[ωB97M-V/SMD//B3LYP-D4] second TS of H3PO4-promoted hydrolytic Si–O bond scission in aqueous SiF3-OSi(OSiH3)3 (a molecular model of SiO2), 3 further explicit waters, etchant at 1 mol/L, associative path; at this point: H transfer: Wiberg bond order between the central Si and the leaving O = 0.67, IAO charge on the central Si atom = 2.02 e, q_IAO(leaving O) = -1.01 e
[harmonic transition-state theory on rev-vdW-DF2] Al(N(CH3)2)Cl(ad) dissociation to AlCl(ad) + N(CH3)2(ad) over Ni2Al3(10-11) with Al termination (remark: this method missed its lab check on barriers): log10 of the forward rate constant in s⁻¹ at 200 °C = 4.8, log10 of the forward rate constant in s⁻¹ at 300 °C = 6.2, log10 of the forward rate constant in s⁻¹ at 400 °C = 7.3, log10 of the reverse rate constant in s⁻¹ at 300 °C, per site at unit coverages = 4.3
[HSE06] V_O in amorphous In-W-O (In:W = 5:1 at. ratio), mean over 6 sites with 4 In around the O site (remark: a learned potential made the glass; not checked against measurements; the RPA puts such levels lower in energy; single trapped electrons weren't searched, and may be lower in hybrids; leaves out sites that trap nothing; at some sites another trap is over 1 eV lower): thermodynamic +2/0 transition level measured down from the CBM, both charges on a single site = 0.23 eV
[CCSD(T)//ωB97X-D3(BJ)] the gas-phase dissociation MoCl5(NH2) → MoCl5 + NH2 (remark: not checked against measurements; some of this molecule's thresholds have a large triples correction): bond dissociation energy (BDE) at 0 K = 1.62 eV
[optB88-vdW//rev-vdW-DF2] CH3CH(CH3)NC(CH3)N adsorbed on Al/Ni-terminated NiAl(110) precovered with 12.8 Al per nm², 0.94 nm² cell (remark: the same calculation in rev-vdW-DF2 missed its lab check on clean surfaces; the surface itself rearranges): formation energy relative to CH4(g), NH3(g) and H2(g) = 2.35 eV, change in adsorbate binding energy from the clean surface (positive = weakened, negative = strengthened) = -0.90 eV
[HSE06 on r²SCAN geometries] gallium antimonide (F-43m, no. 216), Si substituting for Ga at the Sb core of a 90° Shockley partial, Burgers vector 1/6⟨112⟩, line along ⟨110⟩, glide plane (111), core structure: glide set, with the double-period reconstruction, one defect per 17.3 Å of line (remark: the same calculation in r2SCAN missed its lab check in Si; the core shifts or is rebuilt, so it depends on the defects' spacing; includes the potential of a charged line, which depends on the cell; an electronic state is unsure): segregation energy to the dislocation with EF at VBM + 0.1 eV, sign chosen so that positive means attraction = 0.04 eV, segregation energy to the dislocation with EF at VBM + 0.58 eV, sign chosen so that positive means attraction = 1.04 eV
[ωB97M-V/C-PCM//B3LYP-D4 with no outer waters and a literature proton hydration energy] formation of neutral [Pt(C2H4NO2)(OH)(H2O)] and H⁺ from the [Pt(C2H4NO2)(H2O)2]⁺ cation in water, ligand, in any protonation state: glycinate (remark: the same calculation in ωB97M-V/SMD missed its lab check): negative base-10 logarithm of the acid dissociation constant at 25 °C = 0.4
[RPBE on rescaled r²SCAN geometries] Re (P63/mmc), free-standing 0.22 nm thick (0001) film, 1 atomic layer, 300 K, current along [11-20] (remark: not checked against measurements; the relaxation wasn't fully converged): ballistic conductance per unit width = 9.39 G₀/nm, ballistic conductance per unit cross-sectional area = 3.23 ×10¹⁵ S/m², bulk-normalized ballistic conductance per area = 2.94, σ/σ_bulk in the constant relaxation time approximation with τ = τ_bulk = 4.45, G↑/(G↑ + G↓) in the ballistic limit (↑ = majority spin) = 46 %
[HISS] monoclinic ZrO2 (P21/c), Cd on Zr's site, net spin 1 μB at charge -1 and 0 μB at charge -2 (remark: one charge is never the lowest (negative U); the host also self-traps holes; such barriers missed their lab check, and real ones can be far lower): Marcus barrier for hole capture in charge state -2 = 0.01 eV
[r²SCAN+rVV10//rev-vdW-DF2] CHCH(CH)O adsorbed on Ir(100) (remark: the same calculation in rev-vdW-DF2 missed its lab check): formation energy relative to CH4(g), H2O(g) and H2(g) = 3.20 eV
[r²SCAN molecular dynamics] Si(100)-(2×1):OH,H (one OH and one H per dimer, same-side OH ordering along the row), recoil ejection of Si from the surface, kick along the outward normal to the Si atom, which has 4 Si-Si bonds to the surface and lies 3.26 Å below the highest atom, 1.18 nm² cell at 0 K, one trajectory after a recoil of 14.11 eV: potential energy gained by the system at time 5.57 fs = 1.60 eV, potential energy gained by the system at time 11.74 fs = 4.32 eV, potential energy gained by the system at time 17.58 fs = 5.61 eV, potential energy gained by the system at time 25.47 fs = 6.82 eV, potential energy gained by the system at time 34.33 fs = 7.47 eV, potential energy gained by the system at time 44.18 fs = 7.57 eV
[RPBE//rev-vdW-DF2] cleavage of CH2CH* into C2H2* and H* on the Al/Cu-terminated (101) surface of θ-phase CuAl2 (remark: not checked against measurements): reaction energy for separately adsorbed reactants and products = 0.27 eV
[r²SCAN+rVV10] unsupported 8-cation-layer HfO2 (011) slab cleaved from the antipolar Pbca phase, indexed on a 10.0 × 5.2 × 5.0 Å cell, with 6 H2O taken up on each face per 72 Å² cell (remark: not checked against measurements): interlayer spacing between cation layers 1 and 2 (numbered from the surface, averaged over both faces) = 1.740 angstrom, interlayer spacing between cation layers 2 and 3 (numbered from the surface, averaged over both faces) = 1.840 angstrom, interlayer spacing between cation layers 3 and 4 (numbered from the surface, averaged over both faces) = 1.800 angstrom, interlayer spacing between cation layers 4 and 5 (numbered from the surface, averaged over both faces) = 1.824 angstrom
[transition-state theory on RPBE] isolated Sn adatom on Co(0001) at an A step (square microfacet) (remark: the same calculation in r2SCAN+rVV10 missed its lab check on barriers; the prefactor is assumed, and may be tenfold off): per-path rate constant for interlayer exchange down the step at 25 °C = 360 s⁻¹, per-path rate constant for interlayer exchange down the step at 100 °C = 26000 s⁻¹, per-path rate constant for interlayer exchange down the step at 250 °C = 3.5e+06 s⁻¹, per-path rate constant for interlayer exchange down the step at 400 °C = 5.3e+07 s⁻¹
[PBE0-D3(BJ)//ωB97X-D3(BJ)] gas-phase dissociative ionization e⁻ + SnMe(NMe2)3 → SnMe(NMe2)2 + NMe2⁺ (rearranged) + 2 e⁻ (remark: not checked against measurements): Eth (thermochemical, 0 K) = 8.23 eV
[r2SCAN] O vacancy with added H and F near the interface of Si4O5N2 on Si(001), 0.3 Å into the amorphous Si4O5N2 from interface 1 (remark: one site in one model; one charge is only metastable; its depth differs with its charge; the same calculation in HSE06 missed its lab check): E(+1/0) − EV, with EV of Si = -1.35 eV
[TASK on r²SCAN geometries] P6₃mc phase of InN with 2.78% of its nitrogen atoms replaced by oxygen (8.9×10²⁰ cm⁻³), periodic array of neutral dopants, at the undoped r2SCAN lattice, no spin-orbit coupling (remark: not checked against measurements): EF − E_CBM = 1.529 eV
[HSE06] H interstitial in an electrode/dielectric/electrode stack of amorphous HfO2 between TiN(001), 6.5 Å from the electrode's outer plane at interface 1, in the amorphous HfO2, 8.6×10¹³ per cm² (remark: one site in one model; includes a wider rearrangement of the stack; only one void was searched; not checked against measurements): E_f at the electrode's EF (H2 molecule reference) = -0.16 eV
[r²SCAN+rVV10] ScF3(100) (6-fold coordinated site), ligand transfer F* + Hacac → acac* + HF, which hands acac to a top Sc atom (originally bonded to 6 F), 1.62 nm² cell (remark: this method missed its lab check on barriers; a higher saddle may lie on the way; a lower path may exist; a more strongly bound state lies off this path; the barrier may be largely the molecule's release from another site; the saddle covers only part of the step): overall activation barrier including product desorption (maximum energy increase from any state to a subsequent one) = 1.03 eV
[LAK on r²SCAN geometries] hexagonal wurtzite-phase CdSe, space group P6₃mc (No. 186), with I on 6.25% of the Se sites (1.1×10^21 cm^-3), periodic array of neutral dopants, at the undoped r2SCAN+rVV10 lattice, no spin-orbit coupling (remark: the same calculation in HSE06 missed its lab check): calculated energy gap change of the dopant-free host with an equal number of excess electrons in a homogeneous neutralizing background = -0.008 eV, absorption-edge upshift ΔE (undoped host + jellium, same electron concentration n) = 1.495 eV, electron optical effective mass (undoped host, same electron concentration, jellium background) = 0.472 m_0, bare free-carrier plasmon energy of the impurity-free host with the same number of added electrons in jellium = 1.79 eV
[DD-PBE0 on HSE06 geometries] sapphire (alumina), gallium-lanthanum pair (Ga_Al–La_Al), charge +1, spin 1/2, about C1 symmetry, nucleus: La with 10 O at 2.14 to 3.04 Å, part of the defect, 4.16 Å from the atom with the most spin: local spin population from Voronoi analysis = 0.020 electrons
[ωB97X-D3(BJ)] transition structure for gas-phase silyl-group transfer between BBr3 and SiH2Cl2 to form BBr2SiHCl2 and HBr, singlet path: interatomic distance R(H-Br) of the incipient bond = 1.60 angstrom, H–Br Mayer bond order (forming bond) = 0.52
[r2SCAN] low-density amorphous structure of InGaZnO4 at 5.24 grams per cubic centimetre, Ga atom (bonded to 4 O; 3.77 Å from the defect) at an O vacancy with one H 2.1 Å away (charge -1; as H on metal; the missing O was bonded to 2 Ga and 1 Zn; the metals nearest to the vacant site are Ga at 1.4 Å, Ga at 1.4 Å, Zn at 1.9 Å, Ga at 3.8 Å and In at 3.8 Å) (remark: such values missed their lab check; a learned potential made the glass; metals trap two of the electrons, and in HSE06 such forms are almost never as stable as charge +1): ⁷¹Ga C_Q = -15.3 MHz, η (EFG) = 0.40
[rev-vdW-DF2] SiH2 adsorbed on Cl-precovered (4.4 nm⁻²) Si-terminated Mo3Si(110), 1.35 nm² cell: net Bader charge of the adsorbate = -0.16 e, adsorption-induced work function change = -0.16 eV, highest harmonic wavenumber of the adsorbate = 2139 1/cm
[PBEsol] Sb diffusion along the (10-11)[1-210] symmetric tilt grain boundary in hcp Ru (remark: the same calculation in r2SCAN missed its lab check): relative energy of substitutional Sb, referenced to the most stable Sb state there = 0.00 eV, energy of the Sb_Ru–V_Ru pair relative to the most stable Sb state there = 1.49 eV
[HISS + one-dimensional multiphonon theory with HSE06 coupling] zinc blende cadmium telluride, titanium replacing cadmium (Ti_Cd), net spin 1 μB at charge +1 and 2 μB at charge 0 (remark: other routes probably dominate; such values missed their lab check badly, and real capture can be far faster): σp(T = 300 K) for direct multiphonon capture of a hole at a defect of charge 0 = 5e-22 cm²
[HSE06 (relaxed in HSE06)] interstitial H in amorphous Al-Sn-Zn-O with an Al:Sn:Zn atomic ratio of 1:2:4, mean over sites (remark: a learned potential made the glass; not checked against measurements; a larger cell would probably lower r2SCAN's barrier at some sites): ΔE‡ of the lowest-barrier hop from H on metal to hydroxyl, defect charge -1 = 0.93 eV
[r²SCAN ΔSCF on HSE06 geometries] SiO2/4H-SiC stack with (0001) and (000-1) interfaces, C atom (bonded to 1 H at 1.08 Å and 3 Si at 1.86 to 1.87 Å; bonded to the added H; 3.9 Å into the 4H-SiC from the interface at the Si face (0001) of 4H-SiC) at a Si vacancy with added 3 H (charge 0; spin moment 1 μB; 3.1 Å into the 4H-SiC from the interface at the Si face (0001) of 4H-SiC) in a stack (remark: atoms' shifts narrowly missed their lab check; one small model of the interface; the mean of any spin-split line): C 1s binding energy shift with respect to the same atom without the defect = 0.05 eV
[HSE06 on r²SCAN geometries] a-In–Ga–Zn–O with cation ratio In:Ga:Zn = 1:2:1, O atom (bonded to 1 In and 2 Ga; 3.94 Å from the defect) at an O vacancy holding one H (charge -1; as H on metal; the missing O was bonded to 1 In, 1 Ga and 1 Zn; nearest metals Zn at 1.7 Å, Ga at 1.9 Å, In at 2.6 Å, Ga at 3.0 Å and Ga at 3.4 Å) (remark: such values missed their lab check; a learned potential made the glass; it may ionize in a larger cell; metals trap two of the electrons, and in HSE06 such forms are almost never as stable as charge +1): ¹⁷O C_Q = 5.59 MHz
[HSE06] zinc blende gallium arsenide (F-43m, no. 216), oxygen-silicon pair (O_As–Si_As), charge -1, spin 1/2, about C1 symmetry, nucleus: Ga with 3 As at 2.46 to 2.47 Å, with the most spin (remark: this charge is never the stable one; the isotropic part lacks core polarization): ⁶⁹Ga A-tensor eigenvalue of least magnitude = 1746 MHz, ⁶⁹Ga principal hyperfine coupling constant (second largest in magnitude) = 1746 MHz, largest-magnitude principal value of the ⁶⁹Ga hyperfine tensor = 1977 MHz
[optB88-vdW//rev-vdW-DF2] the reaction HCOOH* → HCOO* + H* on Mo(110) precovered with 1.8 CH2CHCHCH2 per nm², 1.12 nm² cell (remark: the same calculation in rev-vdW-DF2 missed its lab check on clean surfaces' barriers; the layer has a lower arrangement that the search missed; any barrier to entering the layer is left out): saddle-point energy with respect to the gaseous reactant = -1.10 eV
[RPBE//rev-vdW-DF2] elementary step CoH(PF3)4* → Co(PF3)4* + H* on the Si-terminated (111) surface of CoSi2 at a preadsorbed Si coverage of 16.1 nm⁻², 1.49 nm² cell (remark: no saddle, and the path may rise further): top of the proposed energy profile, with the gas-phase reactant as the zero of energy = 0.82 eV